Calculated properties

substitutional F on the O site in amorphous Ga-Zn-O (Ga:Zn = 2:1), at an O site originally bonded to Ga at 1.84 Å, Ga at 1.86 Å, Ga at 1.89 Å | DD-PBE0 (remark: a learned potential made the glass; not checked against measurements; one site in one model; includes a lasting rearrangement of the glass) | transition level below conduction band (+1/-1): 0.08 eV
β-Si3N4(0001) with 6.0 NH2 and 6.0 NH per nm², etch step (*N)2SiF2 + CH2F2(g) → (*N)SiF3 + *N(CH2F) (CH2F2 breaking the Si-N back bond; once the site has reacted with 1 HF; the site also has a dative bond to *NH2), 1.50 nm² cell | transition-state theory on HSE06-D3(BJ)//r²SCAN+rVV10 (remark: r2SCAN+rVV10 missed its lab check on barriers) | log10 of the rate of crossing the barrier in s⁻¹ (from the gas at 1 Torr, per free site, 25 °C): -47.2 | log10 of the rate of crossing the barrier in s⁻¹ (from the gas at 1 Torr, per free site, 250 °C): -26.6 | log10 of the rate of crossing the barrier in s⁻¹ (from the gas at 1 Torr, per free site, 600 °C): -15.4 | log10 of the rate constant of crossing the barrier in s⁻¹ (from the adsorbed state, 25 °C): -41.9 | log10 of the rate constant of crossing the barrier in s⁻¹ (from the adsorbed state, 250 °C): -19.3 | log10 of the rate constant of crossing the barrier in s⁻¹ (from the adsorbed state, 600 °C): -7.2
ferroelectric orthorhombic (Pca2_1) Hf₀.₅Zr₀.₅O₂ with 1.56% uncompensated oxygen vacancies (per O site), (111) film at -2% biaxial strain, one quasi-random Hf16Zr16O63 cell | r²SCAN (remark: not checked against measurements) | mean static permittivity (at fixed strain): 22.5 | static permittivity normal to the film (at fixed strain): 24.1 | mean optical permittivity: 5.08 | static permittivity along the long axis a (at fixed strain): 19.6 | static permittivity along b (at fixed strain): 23.9 | static permittivity along the polar axis c (at fixed strain): 23.9
TiN(100) (clean surface), reaction Ru(dmbd)(CO)3 → Ru(dmbd)(CO)2* + CO* (Ru(dmbd)(CO)3 = tricarbonyl(2,3-dimethylbutadiene)ruthenium) at a full inhibitor layer of trimethoxy(propyl)silane (bound by Si(nPr)(OMe)3 → SiC5H13O2* + CH3O*; 1.7 per nm²), 1.78 nm² cell | rev-vdW-DF2//r²SCAN+rVV10 (remark: not checked against measurements; an unconfirmed saddle) | transition-state energy (relative to the separated reactants): 1.16 eV | shift of the transition-state energy by the inhibitor (inhibited less uninhibited surface, each at its best site): 1.72 eV
O₂ on the bare copper (111) surface, coverage 1.14 per nm², intact | r²SCAN+rVV10 (remark: this method missed its lab check) | adsorption energy (negative if bound): -1.06 eV
O_i point defect near the interface of a-Al₂O₃ on a-InGaZnO₄, 5.0 Å into the amorphous Al2O3 from interface 2, bonded to 2 Al + 1 O at charge 0, bonded to 3 Al at charge -2 | HSE (remark: one site in one model; this method missed its lab check) | isotropic O-17 hyperfine coupling of the atom with the most spin (charge state -1): -71.4 MHz
Σ43 (335)[1-10] symmetric tilt grain boundary in bcc Mo | RPBE (remark: not checked against measurements) | work of separation: 4.17 J/m²
amorphous 2:2:1 indium-gallium-zinc oxide, O atom (bonded to 1 In and 2 Ga at 1.82 to 2.31 Å), defect-free, quenched sample 2 | LAK on r²SCAN geometries (remark: such values missed their lab check; a learned potential made the glass; the sign means little, as η is near 1) | quadrupole coupling C_Q of ¹⁷O: -3.43 MHz
cyclo[CH2CH2CH2CHCHCH] adsorbed on Al-terminated RuAl(100) | rev-vdW-DF2 | net Bader charge on the adsorbate: -0.91 e | work function change on adsorption (one adsorbate per 1.07 nm²): -0.21 eV | highest harmonic wavenumber of the adsorbate: 3042 cm-1
Al–Ti pair (neutral atoms, isolated), lowest electronic state found, head-on collision, by centre-of-mass energy | scalar-relativistic MP2 (remark: not checked against measurements) | distance of closest approach (at 3000 eV): 0.2737 Å
c-indium oxide, migration of the La_{In}–V_{In} pair, path: the lowest for long-range travel, charge -3 | HSE (remark: not checked against measurements) | migration barrier: 2.44 eV
monoclinic hafnium oxide (P2₁/c), pair made of an oxygen vacancy and substitutional indium on the hafnium site, on the O site with 3 Hf neighbours at a mean 2.08 Å, net spin 0 μB at charge -1 and 1 μB at charge -2 | DD-r²SCAN (remark: such values missed their lab check) | relaxation energy (charge -1, from the geometry of charge -2): 0.94 eV | Huang Rhys factor (charge -1, from the geometry of charge -2): 25 | effective phonon energy (charge -1, along the -1/-2 configuration coordinate): 31 meV | relaxation energy (charge -2, from the geometry of charge -1): 0.83 eV | Huang Rhys factor (charge -2, from the geometry of charge -1): 22 | effective phonon energy (charge -2, along the -1/-2 configuration coordinate): 30 meV
cobalt aluminide (Pm-3m), freestanding 1.84 nm thick membrane with (100) surface orientation, made, 13 atomic layers, both faces Al-terminated | RPBE on rescaled PBEsol geometries (remark: this method missed its lab check on elements' work functions) | work function: 3.58 eV
gas-phase dissociation ZnCl(NEt2) → ZnCl + NEt2 | ωB97M-V//ωB97X-D3(BJ) (remark: not checked against measurements) | bond dissociation energy at 0 K: 2.96 eV
T-phase (P42/nmc) ZrO₂ (110) film with 6 layers of metal ions and vacuum on both sides, indexed on a 3.6 × 3.6 × 5.2 Å cell, at -1.5% biaxial strain, bare | one-shot HSE06 on r²SCAN+rVV10 orbitals and geometries (remark: not checked against measurements) | energy of the equally strained crystal that it was cut from relative to the bulk monoclinic (P21/c) phase without strain: 113.0 meV per cation
the gas-phase dissociation GaCl3(AsH3) → GaCl2(AsH3) + Cl | CCSD(T)//ωB97X-D3(BJ) (remark: not checked against measurements) | bond dissociation energy at 0 K: 4.35 eV
amorphous 2:3:1 indium-gallium-zinc oxide, Zn atom (bonded to 4 O; 1.46 Å from the defect) at an O vacancy holding one H (charge -1; as H on metal; the missing O was bonded to 1 In, 2 Ga and 1 Zn; nearest metals Zn at 1.5 Å, Ga at 1.8 Å, Ga at 2.1 Å, Zn at 2.6 Å and In at 3.6 Å) | r²SCAN (remark: such values missed their lab check; a learned potential made the glass; metals trap two of the electrons, and in HSE06 such forms are almost never as stable as charge +1) | quadrupole coupling C_Q of ⁶⁷Zn: 6.3 MHz | field-gradient asymmetry η: 0.27
displacement of one H₂O from [Co(H₂O)₆]²⁺(aq) by CH₃S⁻(aq) to form [Co(CH₃S)(H₂O)₅]⁺(aq), ligand, in any protonation state: methanethiolate | r²SCAN-D4/SMD//B3LYP-D4 with 12 explicit outer waters (remark: the same calculation in ωB97M-V/SMD missed its lab check; the method's mean absolute error on like measurements is 1.9 log units; a structure keeps a stray imaginary mode) | log10 of the binding constant at 25 °C: 7.6
an adlayer of atomic Co on Si-terminated CoSi2(111), 1.12 nm² cell | RPBE//rev-vdW-DF2 (remark: not checked against measurements; the surface itself rearranges; at best metastable in rev-vdW-DF2; lies above a mixture of thinner and denser layers in rev-vdW-DF2; may include the slab's own magnetism) | mean formation energy per adsorbate (13.5 per nm², against Co(s)): 0.25 eV | mean formation energy per adsorbate (16.1 per nm², against Co(s)): 0.26 eV
a-InGaZnO₄ (low density, 4.75 g/cc), Ga atom (bonded to 4 O; 3.03 Å from the defect) at interstitial H (charge -1; as a hydroxyl; nearest metals Ga at 2.4 Å, In at 2.5 Å, In at 2.6 Å, In at 2.8 Å and Ga at 3.0 Å) | HSE06 on r²SCAN geometries (remark: such values missed their lab check; a learned potential made the glass; it may ionize in a larger cell; metals trap two of the electrons, and in HSE06 such forms are almost never as stable as charge +1; the sign means little, as η is near 1) | quadrupole coupling C_Q of ⁷¹Ga: -22.2 MHz
gaseous SiHF2Cl, name: chlorodifluorosilane | PBE0-D3(BJ)//ωB97X-D3(BJ) | vertical ionization energy: 12.59 eV | adiabatic ionization energy: 12.12 eV
freestanding monolayer 2H-MoS₂ under 4% biaxial tension with one S vacancy | rev-vdW-DF2 (remark: such values missed their lab check) | transition level above valence band (+1/0): -0.82 eV | transition level below conduction band (+1/0): 1.72 eV | transition level relative to the vacuum level (+1/0): -6.76 eV | transition level above valence band (0/-1): 1.07 eV | transition level below conduction band (0/-1): -0.17 eV | transition level relative to the vacuum level (0/-1): -4.87 eV
B2 ScPd, r2SCAN structure | r²SCAN | mean Fermi velocity: 7.34 ×10⁵ m/s
reaction Co(NO)* → Co* + NO* on Co/Si-terminated CoSi(100) precovered with 15.4 Si per nm², 1.17 nm² cell | harmonic transition-state theory on rev-vdW-DF2 (remark: this method missed its lab check on clean surfaces' barriers; the surface itself rearranges; the program warned about an electronic state; the layer rearranges into a higher form than its reference, and a lower one may exist) | log10 of the forward rate constant in s⁻¹ (200 °C): 4.4 | log10 of the forward rate constant in s⁻¹ (300 °C): 5.9 | log10 of the forward rate constant in s⁻¹ (400 °C): 7.0